First-principles data

According to r2SCAN, BaCdH2O2F2 (Pm) has a density of 4.686 g/cm³, a mean distance to the nearest neighbour of 1.538 Å, a lattice constant a of 5.118 Å, a lattice constant b of 3.796 Å, a lattice constant c of 5.869 Å and a β of the conventional cell of 91.18 °.